At the HSEsol level, the (010) surface of PbCdOCl2 [P21/c] (6.0 Å film) shows an ionization potential of 7.87 eV.
According to HSE06 hybrid DFT, the (11-20) surface plane of BaPtTe [#194] (4.6-Å-thick slab) has an ionization potential of 3.22 eV.
At the SCAN+rVV10 level, the (001) surface of alpha-cristobalite SiO2 [P41212] (8.8 Å film) shows an ionization potential of 8.38 eV. In experiments on SiO2 (amorphous), the ionisation energy is 9.4 eV.
According to DFT-LDA, the (110) surface plane of ordered PbS<sub>0.2</sub>Te<sub>0.8</sub> [#12] (8.5-Å-thick slab) has an ionization potential of 4.85 eV.